Calculated properties

| Formula | Space group | Case | measured | Functional | Remark | Result |
|---|---|---|---|---|---|---|
| monoclinic Y5Pb2O12 | C2/m | - | - | GGA-PBEsol | - | DOS within ~0.4 eV of E_F 0.758 states/eV per atom; G_Hill 51.18 GPa; E_VRH 136.7 GPa; Poisson's ratio ν_H in the Hill approximation 0.336; longitudinal sound velocity v_l (polycrystalline) 5.618 km s⁻¹; S-wave velocity of the polycrystalline material 2.794 km s⁻¹ |
| rhombohedral In6NP4As | R3 | +1% biaxial strain parallel to (0001) | - | GGA-PBEsol | - | cell volume per atom 24.1 Å³ per atom |
| tetragonal CsBaP | P4/nmm | - | - | GGA-PBEsol | - | C13 10.31 GPa; C33 34.00 GPa; C44 4.89 GPa; Poisson's ratio ν_H in the Hill approximation 0.323; longitudinal sound velocity v_l (polycrystalline) 2.728 km s⁻¹; S-wave velocity of the polycrystalline material 1.395 km s⁻¹ |
| orthorhombic ordered Cs0.5K0.25Rb0.25AuSe | Imm2 | +1% strain applied along the [100] axis | - | r²SCAN | without LO-TO splitting | ω_max(Γ) 230 cm-1 |
| rhombohedral ordered Hg0.4Zn0.6Se0.8Te0.2 | R3m | pressure: 8 GPa | - | GGA-PBEsol | - | cell volume per atom 23.2 Å³ per atom |
| MnAlGe | Pnma | - | - | GGA-PBEsol | without LO-TO splitting | ω_max(Γ) 442 cm-1 |
| orthorhombic BeCd3Se2Te2 | Pmm2 | - | - | r2SCAN+rVV10 | - | formation energy per atom -0.57 eV atom⁻¹ |
| monoclinic Ba2GeTe4 | P21/m | - | - | PBEsol+D3(BJ) | doubtful: it includes the strain energy of another functional's geometry | formation energy per atom -0.97 eV atom⁻¹ |
| cubic PbSiO3 | Pm-3m | -1.5% biaxial strain parallel to (001) | - | GGA-PBEsol | without LO-TO splitting | ω_max(Γ) 596 cm-1 |
| rhombohedral ordered In0.8Ga0.2P0.4Sb0.6 | R3m | - | - | SevenNet-l3i5+D3(BJ) (machine-learned potential) | - | bulk modulus K 47 GPa |
| rhombohedral Nb2Fe3Co | R-3m | - | - | WC | - | DOS within ~0.2 eV of E_F 1.223 states/eV per atom; spin polarization P close to the Fermi level 12.27 %; max. atomic spin moment m_s 1.000 μB |
| hexagonal YSH | P63/mmc | using the CeSH cell parameters | - | PET-OMat-S (machine-learned potential) | without LO-TO splitting | ω_max(Γ) 967 cm-1 |
| rhombohedral LiMg3Ge8 | R-3m | - | - | AM05 | - | formation energy per atom -0.09 eV atom⁻¹ |
| hexagonal Pt2B | P63/mmc | [0001], [11-20] shear strain component = +3.38% | - | vdW-DF3-opt2 | - | calculated band-gap energy 0.00 eV |
| trigonal Ti3NbAl2N2 | P3m1 | - | - | GGA-PBEsol | - | ρ(300 K) 26.2 μΩ·cm |
| cubic HfAl7 | Fm-3m | - | - | PET-OMat-S (machine-learned potential) | - | lowest optical phonon frequency at Γ (imaginary shown as negative) 106.5 cm-1 |
| trigonal ordered Sn0.125Si0.375Ge0.5 | P3m1 | pressure: 1.5 GPa | - | GGA-PBEsol | without LO-TO splitting | ω_max(Γ) 459 cm-1 |
| Ni3Sn-type LaAl3 | P63/mmc | - | - | GGA-PBEsol | - | cell volume per atom 21.7 Å³ per atom |
| orthorhombic ZrCoZn | Imma | - | - | MGGAC | - | calculated band-gap energy 0.00 eV |
| In4PAsSb2 | R3m | at 2 GPa | - | GGA-PBEsol | - | cell volume per atom 29.5 Å³ per atom |
| tetragonal XeF2 | I4/mmm | pressure: 2 GPa | XeF2 (body-centred tetragonal, I4/mmm) at ambient pressure: density = 4.32 g/cm³ (298 K); XeF2 (tetragonal, I4/mmm) at ambient pressure: a = 4.315, c = 6.99 Å (single crystal, X-ray and neutron diffraction) | HSE06+D3 | - | a 4.118 Å; cell parameter along the c axis 6.994 Å; mass density 4.741 g/cm3; mean nearest-neighbour distance 1.994 Å; minimum first-shell coordination distance d_min of F 1.994 Å; longest F–neighbour distance in the first coordination sphere 1.994 Å |
| triclinic ordered Zn1.5Cd0.5BiPN4 | P1 | - | - | vdW-DF-cx | doubtful | hole effective mass m_h* harmonically averaged over directions 0.516 m0 |
| hexagonal PdSn | P63/mmc | using the AuSn cell parameters | - | PET-MAD-S 1.6 (machine-learned potential) | without LO-TO splitting | ω_max(Γ) 180 cm-1 |
| triclinic AgZnVSO3 | P1 | - | - | r²SCAN | without LO-TO splitting | ω_max(Γ) 869 cm-1 |
| tetragonal ordered LiMgSb0.5As0.5 | P4mm | - | - | SCAN | - | hole effective mass m_h* harmonically averaged over directions 0.399 m0 |
| NaAlI4 | I-4 | on the lattice of CuAlI4 | - | PET-OMAD-S+D3(BJ) (machine-learned potential) | - | lowest optical phonon frequency at Γ (imaginary shown as negative) 35.68 cm-1 |
| tetragonal WRu2Ga | P4/mmm | - | - | r2SCAN+D3(BJ)-ATM+SOC | - | formation energy per atom -0.21 eV atom⁻¹ |
| NaAgS | P63/mmc | - | - | r²SCAN | - | cell volume per atom 20.1 Å³ per atom |
| Ba4SSe3 | P4/mmm | - | - | r²SCAN | - | lowest optical phonon frequency at Γ (imaginary shown as negative) 40.31 cm-1 |
| tetragonal Nb5Fe | P4/mmm | +0.8% biaxial strain parallel to (001) | - | HISS | - | cell volume per atom 17.3 Å³ per atom |
| tetragonal PdNiAuSn | I-4m2 | - | - | HSE | doubtful: it includes the strain energy of another functional's geometry | formation energy per atom -0.29 eV atom⁻¹ |
| tetragonal KGaSnS4 | I-4 | - | - | rev-vdW-DF2 | - | lowest optical phonon frequency at Γ (imaginary shown as negative) 67.00 cm-1 |